## Tl2InGaTe4 [P4/nbm]
derived from AMSET without the carriers' screening of phonons (r2SCAN's bands fitted to HSE06's, with spin-orbit coupling), and from the phonons' Boltzmann equation (r2SCAN+rVV10) results
peak n-type ZT at 600 K with the lattice thermal conductivity scaled from 300 K: 1.92

## NaAlBiSb3 [Pnma], temperature: 300
derived from AMSET without the carriers' screening of phonons (r2SCAN's bands fitted to HSE06's, with spin-orbit coupling), and from the phonons' Boltzmann equation (r2SCAN+rVV10) results
peak n-type ZT at 600 K with the lattice thermal conductivity scaled from 300 K: 1.36